Calculated properties

Ba3S7Sb2 [C2/c], 121Sb Mössbauer spectrum by r2SCAN+rVV10 => mean isomer shift against InSb -3.56 mm/s
Pd12Sb3Ti [P4/mmm], 121Sb Mössbauer spectrum by DFT-r2SCAN => mean isomer shift against InSb 0.73 mm/s